Pd8GaSn2 [Immm] was studied in r2SCAN, where its interband ε2 (3 eV) equals 9.0 and its interband ε2 (5 eV) equals 5.9.